Simulation summary

Q: What does rev-vdW-DF2 give for the reaction RuF5* + H* → RuF4* + HF* on Ru(0001) precovered with 11.8 H per nm² (1.02 nm² cell) (remark: this method missed its lab check on clean surfaces' barriers; only an estimate, as no saddle converged)?
A: The activation barrier from reactants adsorbed at infinite separation is 1.57 eV.

Task: estimate the optB88-vdW//rev-vdW-DF2 result for the reaction CHCHCHCCHCH* + O* → CHCHCCHCCH* + OH* on the Rh(100) surface (remark: the same calculation in rev-vdW-DF2 missed its lab check).
Answer: activation barrier from reactants adsorbed at infinite separation 1.64 eV